Calculated properties

Si(001)–SiO2 interface model 2, Si atom (bonded to 2 O at 1.59 to 1.61 Å, 1 Cl at 2.10 Å and 1 Si at 2.38 Å; bonded to the added Cl; 0.6 Å into the Si from the interface) at a regular Si-Si bond with added H and Cl (charge 0; 1.0 Å into the Si from the interface) in a stack | HSE06 ΔSCF (remark: atoms' shifts narrowly missed their lab check; one small model of the interface; the frozen core made Si's shifts 12% too large in test molecules) | core-level Si 2p binding-energy shift (relative to the mean line inside the Si without the defect): 2.71 eV